Q: What does r2SCAN give for Sr3Mg2In9 in Immm, No. 71?
A: The V/N is 27.6 Å^3/atom.

Task: estimate the r2SCAN result for NbNi5Cu2 in I4/mmm, No. 139.
Answer: V/N 11.5 Å^3/atom

Q: What does r2SCAN give for VCoAl in Cmcm, No. 63?
A: The V/N is 12.1 Å^3/atom.

Q: What does r2SCAN give for BaSi6ON8 in Imm2, No. 44?
A: The V/N is 11.9 Å^3/atom.